1. gaseous GeMe2F2, name: difluorodimethylgermane: ωB97M-V//ωB97X-D3(BJ) (remark: the ion is at best metastable) Ge 4p share of the extra electron's orbital in the relaxed anion 44 %, Ge 4s share of the extra electron's orbital in the relaxed anion 21 %, F 2p share of the extra electron's orbital in the relaxed anion 18 %, C 2p share of the extra electron's orbital in the relaxed anion 6 %, H 1s share of the extra electron's orbital in the relaxed anion 5 %, share of the extra electron's orbital in the relaxed anion that lies outside the free atoms' occupied shells 4 %
2. gaseous GeHMe2, name: hydridodimethylgermanium: ωB97M-V//ωB97X-D3(BJ) Ge 4p share of the extra electron's orbital in the relaxed anion 61 %, Ge 4s share of the extra electron's orbital in the relaxed anion 19 %, H 1s share of the extra electron's orbital in the relaxed anion 9 %, C 2p share of the extra electron's orbital in the relaxed anion 8 %, root-mean-square radius of the extra electron's orbital in the relaxed anion 1.9 Å